rev-vdW-DF2 gives the surface reaction Al(Me-amd)I2(ads) → Al(Me-amd)I(ads) + I(ads) on Al3Sc(111) with Al/Sc termination (Me-amd: N,N'-dimethylacetamidinate) (remark: this method missed its lab check; an adsorbate has partly split) an intrinsic activation energy of the surface step, from the adsorbed reactant of 0.10 eV.

rev-vdW-DF2 predicts that the elementary step C2H2* → 2CH* on the Ru(0001) surface (remark: this method missed its lab check) has an intrinsic activation energy of the surface step, from the adsorbed reactant of 0.80 eV and a transition-state energy relative to the gas-phase reactant of -2.42 eV.

optB88-vdW//rev-vdW-DF2 gives the reaction Ta(NH2)(HI)I* → Ta(NH2)I* + HI* on N-terminated ε-TaN(10-11) (remark: the same calculation in rev-vdW-DF2 missed its lab check; only an estimate, as no saddle converged) an intrinsic activation energy of the surface step, from the adsorbed reactant of 0.28 eV.

RPBE//rev-vdW-DF2 predicts that Si(CH3)2(OC(CH3)(CHC(CH3)(O)))* dissociation to CH3* + Si(CH3)(OC(CH3)(CHC(CH3)(O)))* on the (110) facet of molybdenum has an intrinsic activation energy of the surface step, from the adsorbed reactant of 0.56 eV.

RPBE//rev-vdW-DF2 gives CH3CH2CH* → CH3CH2C* + H* on Rh(211) an intrinsic activation energy of the surface step, from the adsorbed reactant of 0.34 eV.

RPBE//rev-vdW-DF2 gives the dissociation step *CCHCHCCHO → *CCHCHC + *HCO on the (111) facet of Ir an intrinsic activation energy of the surface step, from the adsorbed reactant of 0.67 eV.

optB88-vdW//rev-vdW-DF2 predicts that H2O* dissociation to OH* + H* on the TiN(100) surface exposing both N and Ti (remark: the same calculation in rev-vdW-DF2 missed its lab check) has an intrinsic activation energy of the surface step, from the adsorbed reactant of 0.43 eV and a transition-state energy relative to the gas-phase reactant of -0.21 eV.

optB88-vdW//rev-vdW-DF2 predicts that the formation of SiH2I* and an adsorbed iodine atom from SiH2I2* on silicon-terminated C49-type TiSi2(021) (Miller indices for a < c < b) (remark: the same calculation in rev-vdW-DF2 missed its lab check; it probably has a faster way to split; the saddle is mainly another motion than the bond's breaking; further bonds break past the saddle) has an intrinsic activation energy of the surface step, from the adsorbed reactant of 0.11 eV and a transition-state energy relative to the gas-phase reactant of -0.48 eV.